DFT results

crystal & case & theory & remark & ¹⁹⁷Au isotropic hyperfine coupling constant [MHz] & axial hyperfine constant b of the ¹⁹⁷Au nucleus (where A∥ = a + 2b) [MHz] \\
\hline
zincblende silicon carbide & $\mathrm{Au_{Si}}$, 3C polytype, charge +1, spin 1, about C1 symmetry, nucleus: Au with 4 C at 2.10 to 2.12 Å, part of the defect, 2.12 Å from the atom with the most spin & DD-PBE0 on HSE06 geometries & transition-metal guests' couplings missed their lab check; the ground state is unsure; the orbital term is left out, and may be large & -64.3 & -10.4 \\
tetragonal strontium titanate & $\mathrm{Au_{Ti}}$, charge 0, spin 1/2, about C1 symmetry, nucleus: Au with 6 O at 1.98 to 2.15 Å, part of the defect and with the most spin & DD-PBE0 on HSE06 geometries & transition-metal guests' couplings missed their lab check; this charge is never the stable one; some of the distortion may be the host's own; the orbital term is left out, and may be large & -49.3 & 19.5 \\